Calculated properties

Compound  System  Theory  Remark  Result
amorphous SiO2 with 4.1 OH per nm², carrying the product of O-H* + CoCp2 → O-Co(C5H5)* + CpH  reaction Co(C5H5)* + H2 → CoH* + CpH, 1.45 nm² cell  r2SCAN+rVV10  one patch of a glass that a learned potential made; the precursor's own reaction is doubtful; the slab has a lower form  Bader charge of the reacting Co atom at the transition state 0.86 e
wurtzite CoO(0001) with 5.7 bridging OH per nm² (a model of native cobalt oxide)  reaction Ru(tmm)(CO)3 → C7H5O3Ru* + H* (by C-H scission, and then H2O leaves to the gas; Ru(tmm)(CO)3 = tricarbonyl(trimethylenemethane)ruthenium) at a full inhibitor layer of (dimethylamino)trimethylsilane (bound by SiMe3(NMe2) + H* → SiC3H9* + C2H7N; 2.8 per nm²), 1.40 nm² surface unit cell  r2SCAN+rVV10  an unconfirmed saddle  Bader charge of the reacting Co atom at the transition state 1.21 e; Bader charge of the reacting O atom at the transition state -1.23 e; Bader charge of the reacting C atom at the transition state -0.50 e; Bader charge of the reacting H atom at the transition state 0.47 e